DFT results

LiAlSe2 in I-42d (uniaxial [100] strain of -1.6%) was studied in DFT (LDA), where its hole effective mass (harmonic mean over directions) equals 0.531 m_e, its strain energy per atom equals 0.600 meV per atom and its σ_uniaxial (tensile > 0) equals -0.518 GPa.
Within rev-vdW-DF2, Sn2SSe in Pmc2_1 is found to have a hole effective mass (harmonic mean over directions) of 0.460 m_e.
Within DFT-PBEsol, Ga3AlP4 in Cm is found to have a hole effective mass (harmonic mean over directions) of 0.295 m_e.
Within rMS-RPBEl, CSe2 in Pbcn is found to have a hole effective mass (harmonic mean over directions) of 1.043 m_e.
W2Mo2SSe7 in P3m1 (under biaxial strain of +1.5% in the (0001) plane) was studied in GFN1-xTB (tight binding) (remark: doubtful: it relaxed to a cell whose proportions differ from the given one's by over 8%), where its hole effective mass (harmonic mean over directions) equals 0.804 m_e, its strain energy per atom equals 4.685 meV per atom and its ⟨σ∥⟩ (tension positive) equals 2.572 GPa.
Within DFT-PBEsol, BaScLiSSe2 in Cmcm is found to have a hole effective mass (harmonic mean over directions) of 0.419 m_e.
Within DFT-r2SCAN, Cs2AgBr7 in I4/mmm (remark: doubtful) is found to have a hole effective mass (harmonic mean over directions) of 0.473 m_e.
Cd5SnS5Se in Pm (in the unit cell of Pb5SnS5Se) was studied in DFT-PBEsol, where its hole effective mass (harmonic mean over directions) equals 0.656 m_e.